Computed values

We ran PBEsol on a neutral Ga vacancy (next to 1 Ga and 3 S) in a sheet of Ga2SeS (36-atom cell) and found that its distance between the outermost atomic planes is 4.996 Å, its mean radial shift ⟨Δr⟩ of the defect's first neighbours (negative if inward) is -0.628 Å and its maximum host-atom displacement is 1.350 Å. We ran r2SCAN on the (100) surface plane of PtPdSi (space group I4̄m2, #119) (6.0 Å film) and found that its near-Fermi-level density of states (DOS, window half-width ≈ 0.2 eV) is 0.196 states/eV per atom. When the (100) surface plane of Th2S3-type dititanium trioxide (7.8 Å film) is calculated with LDA (remark: doubtful: it includes the strain energy of another functional's geometry), the surface energy per unit area is 1.55 J/m2. When a neutral Se monovacancy (site 1 of 4) in Hf₃TiS₄Se₄ (space group P3m1, #156) (48-atom cell, from the pure elements) is calculated with r2SCAN (remark: doubtful: it includes the strain energy of another functional's geometry), the ΔE_f is 3.63 eV.